DFT results

Q: What does PBEsol ΔSCF on r²SCAN+rVV10 geometries give for a surface Hf atom (bonded to 6 O, and to N of the adsorbate; 3.1 Å below the adsorbate-free surface's top heavy atom) beside intact adsorbed benzotriazole on amorphous HfO2 with 6.7 OH per nm² (coverage 0.84 per nm²) (remark: its lab check passed, but had no case like this; one small patch, and a learned potential made the glass; less sure for a transition metal in a compound)?
A: The Hf 4f7/2 binding energy shift relative to the substrate peak is 0.28 eV.

Task: estimate the PBEsol ΔSCF on r²SCAN+rVV10 geometries result for a Hf atom (bonded to 4 Br, and to O of the surface) of intact adsorbed HfBr4 on dried a-SiO$_{2}$ with strained, exposed Si atoms and 1.4 free OH groups per nm² (surface coverage 0.69 nm⁻²) (remark: not checked against measurements; one small patch, and a learned potential made the glass; the surface is metastable, as it has a lower form; at best metastable, as a reacted form is lower; less sure for a transition metal in a compound).
Answer: Hf 4f7/2 CLS relative to Hf coordinated to 4 Br in an isolated HfBr$_{4}$ molecule -0.72 eV